Calculated properties

Q: What does HSE06+D3(BJ) give for a two-dimensional structure of Cu2TiTe3 (#11) (1-layer) (remark: doubtful)?
A: The calculated smallest direct gap is 0.462 eV.